Q: What does r²SCAN+rVV10 give for KBiSnI$_6$ in P312, #149?
A: The mean Bader charge (K) is 0.83 e, the mean Bader charge (Bi) is 1.23 e, the mean Bader charge (Sn) is 1.00 e and the mean Bader charge (I) is -0.51 e.